crystal, space group, theory, E_form [eV per atom]
P4S3Br2, R3m, r²SCAN+D4, -0.16
Ba2Ce2U3O11, R-3m, r²SCAN+U, -3.52
Na3TaS4, P-421c, r²SCANh, -1.35
Ta3Cl7, Cmce, r2SCAN meta-GGA, -1.50
Mg7O6(OH)2, I4/mmm, r2SCAN meta-GGA, -2.56
AlV2O4, I41/amd, r²SCAN+U, -2.77
Ag2Mn3O8, C2/m, r²SCAN+U, -1.30
GdRhO3, Pnma, r2SCAN meta-GGA, -2.38